| Compound | Symmetry | Case | Theory | Volume per atom [A^3/atom] |
|---|---|---|---|---|
| HfNbTi2Si4 | Pmmm | +1.6% biaxial strain in the (100) plane | PBE | 16.0 |